{"formula": "TiPd", "sg": "Cmcm", "case": "(010)-oriented surface", "xc": "r2SCAN", "surface energy [J/m²]": 1.69}
{"formula": "calcium fluoride", "sg": "Fm-3m", "case": "(331)-oriented surface", "experimental value": "CaF2 (fluorite, Fm-3m): surface energy = 0.45 J/m² (controlled cleavage)", "xc": "r2SCAN", "surface energy [J/m²]": 0.65}
{"formula": "strontium orthotitanate", "sg": "P21/c", "case": "(10-1)-oriented surface", "xc": "r2SCAN", "surface energy [J/m²]": 0.86}
{"formula": "SmSI-type hafnium nitride chloride", "case": "(0001)-oriented surface", "xc": "r2SCAN+D4", "surface energy [J/m²]": 0.09}
{"formula": "CeRu2B2C", "sg": "I4/mmm", "case": "(114) surface", "xc": "r2SCAN", "surface energy [J/m²]": 1.90}
{"formula": "YPd2Ge2", "sg": "I4/mmm", "case": "(103) surface", "xc": "r2SCAN", "surface energy [J/m²]": 1.04}
{"formula": "Mn2(CN2)N", "sg": "R-3m", "case": "(10-14)-oriented surface", "xc": "r2SCAN", "surface energy [J/m²]": 0.69}
{"formula": "L10 TaIr", "case": "(100)-oriented surface", "xc": "r2SCAN", "surface energy [J/m²]": 3.09}
{"formula": "ScTiNi2", "sg": "Fm-3m", "case": "(111)-oriented surface, spin-unpolarized", "xc": "r2SCAN", "surface energy [J/m²]": 1.72}
{"formula": "YRu", "sg": "Pm-3m", "case": "(210)-oriented surface", "xc": "r2SCAN", "surface energy [J/m²]": 1.78}
{"formula": "Zr2RuCd", "sg": "Fm-3m", "case": "(100)-oriented surface, differently terminated", "xc": "r2SCAN", "surface energy [J/m²]": 1.67}
{"formula": "CsCl-type YMg", "case": "(310)-oriented surface", "xc": "r2SCAN", "surface energy [J/m²]": 1.11}
{"formula": "Ti4NbMoAl2", "sg": "I4/mmm", "case": "(101)-oriented surface", "xc": "r2SCAN", "surface energy [J/m²]": 2.19}
{"formula": "LaMgAl", "sg": "Imma", "case": "(112)-oriented surface", "xc": "r2SCAN", "surface energy [J/m²]": 1.08}
{"formula": "Co2Al3", "sg": "P-3m1", "case": "(10-10)-oriented surface", "xc": "r2SCAN", "surface energy [J/m²]": 1.88}
{"formula": "B2 ScCd", "sg": "Pm-3m", "case": "(111) surface", "xc": "r2SCAN", "surface energy [J/m²]": 1.39}